Simulation summary

## an O vacancy with added H near the interface of amorphous Al2O3 on β-Ga2O3(-201), 1.1 Å into the amorphous Al2O3 from interface 1
r2SCAN results
remark: one site in one model; the passivant doesn't stay bonded at the defect; a nearby site is lower; a lower state of another sort isn't counted; the same calculation in HSE06 missed its lab check
Fermi-level position of the +3/+1 charge-state crossover above the β-Ga₂O₃ VBM: 1.59 eV